Simulation summary

Compound, Case, Theory, Remark, Result
a-InZnO (In:Zn = 1:2), "O atom (bonded to 3 In and 1 Zn; to 2 In and 2 Zn without the defect; 2.03 Å from the defect) at an O vacancy (charge 0; the missing O was bonded to 1 In and 3 Zn; nearest metals Zn at 1.6 Å, In at 1.6 Å, Zn at 2.2 Å, Zn at 2.8 Å and In at 3.3 Å)", r2SCAN, "such values missed their lab check; a learned potential made the glass; it may ionize in a larger cell; the sign means little, as η is near 1", electric quadrupole coupling constant C_Q of the O-17 nucleus 2.36 MHz; EFG asymmetry parameter η 0.95
amorphous In-Zn oxide (In:Zn = 2:1), "O atom (bonded to 1 In and 2 Zn at 1.91 to 2.10 Å), defect-free, quenched sample 5", HSE06 on r2SCAN geometries, such values missed their lab check; a learned potential made the glass, electric quadrupole coupling constant C_Q of the O-17 nucleus 4.16 MHz
a-In2O3, "O atom (bonded to 4 In; 3.90 Å from the defect) at interstitial H (charge +1; as a hydroxyl; nearest metals In at 2.6 Å, In at 2.6 Å, In at 2.6 Å, In at 2.7 Å and In at 2.8 Å)", r2SCAN, such values missed their lab check; a learned potential made the glass, electric quadrupole coupling constant C_Q of the O-17 nucleus -2.00 MHz; EFG asymmetry parameter η 0.75
amorphous In-Ga-Zn oxide (In:Ga:Zn = 2:1:2), "O atom (bonded to 1 In, 1 Ga and 2 Zn; 2.72 Å from the defect) at an O vacancy holding one H (charge -1; as H on metal; the missing O was bonded to 1 In, 1 Ga and 1 Zn; nearest metals Ga at 1.5 Å, Zn at 1.9 Å, In at 2.0 Å, Zn at 3.4 Å and Zn at 3.7 Å)", HSE06 on r2SCAN geometries, "such values missed their lab check; a learned potential made the glass; it may ionize in a larger cell; metals trap two of the electrons, and in HSE06 such forms are almost never as stable as charge +1", electric quadrupole coupling constant C_Q of the O-17 nucleus -2.70 MHz
amorphous In-Ga-Zn oxide (In:Ga:Zn = 2:3:1), "O atom (bonded to 2 In and 1 Ga; 2.66 Å from the defect) at an O vacancy holding one H (charge -1; as H on metal; the missing O was bonded to 2 In and 2 Ga; nearest metals Ga at 1.8 Å, In at 2.4 Å, Ga at 2.5 Å, In at 3.1 Å and In at 3.3 Å)", LAK on r2SCAN geometries, "such values missed their lab check; a learned potential made the glass; it may ionize in a larger cell; metals trap two of the electrons, and in HSE06 such forms are almost never as stable as charge +1", electric quadrupole coupling constant C_Q of the O-17 nucleus 5.56 MHz
a-InGaO (In:Ga = 3:1), "O atom (bonded to 4 In; 3.16 Å from the defect) at an O vacancy holding one H (charge -1; as H on metal; the missing O was bonded to 4 In; nearest metals In at 2.0 Å, In at 2.3 Å, In at 2.3 Å, In at 2.3 Å and In at 3.6 Å)", LAK on r2SCAN geometries, "such values missed their lab check; a learned potential made the glass; it may ionize in a larger cell; metals trap two of the electrons, and in HSE06 such forms are almost never as stable as charge +1", electric quadrupole coupling constant C_Q of the O-17 nucleus -3.30 MHz
non-crystalline In–Ga–Zn oxide with [In]:[Ga]:[Zn] = 3:1:1, "O atom (bonded to 3 In; 2.07 Å from the defect) at interstitial H (charge -1; as a hydroxyl; nearest metals In at 2.6 Å, Zn at 2.8 Å, In at 2.8 Å, In at 2.9 Å and In at 3.0 Å)", HSE06 on r2SCAN geometries, "such values missed their lab check; a learned potential made the glass; it may ionize in a larger cell; metals trap two of the electrons, and in HSE06 such forms are almost never as stable as charge +1; includes a lasting rearrangement of the glass", electric quadrupole coupling constant C_Q of the O-17 nucleus 3.72 MHz
amorphous InGaZnO4 of low density (5.53 g/cm³), "O atom (bonded to 2 In, 1 Ga and 1 Zn; 3.81 Å from the defect) at an O vacancy with one H 3.2 Å away (charge -1; as H on metal; the missing O was bonded to 3 In and 1 Ga; the metals nearest to the vacant site are Zn at 1.4 Å, In at 1.8 Å, In at 2.3 Å, Ga at 3.0 Å and Ga at 3.5 Å)", HSE06 on r2SCAN geometries, "such values missed their lab check; a learned potential made the glass; metals trap two of the electrons, and in HSE06 such forms are almost never as stable as charge +1; includes a lasting rearrangement of the glass", electric quadrupole coupling constant C_Q of the O-17 nucleus -1.96 MHz